[DFT-PBEsol] rhombohedral TaSi3C4 [R3m]: volume per atom = 11.3 Å³/atom
[DFT-PBEsol] Be2Si2P3Sb [C2]: lowest zone-center optical phonon frequency (negative if imaginary) = 127.6 1/cm